With RPBE, we obtain for W on Si's site paired with one Si vacancy in WSi2 (space group I4/mmm) (remark: the same calculation in r2SCAN missed its lab check on diffusion in compounds; uses lower magnetic states in which it wasn't relaxed; may not be converged with the cell's size) an effective formation energy (stoichiometric crystal at 300 °C) of 4.79 eV.
With RPBE, we obtain for an adsorbed Si atom on C11b MoSi2(112) with Si termination (terminating atoms displaced, lowest energy found at the periodicity of the truncated bulk) (remark: not checked against measurements; may depend on the cell's size; this form of the face wouldn't be stable in equilibrium; may not be converged with the cell's size) an effective formation energy (against the bulk, stoichiometric crystal at 300 °C) of 0.04 eV.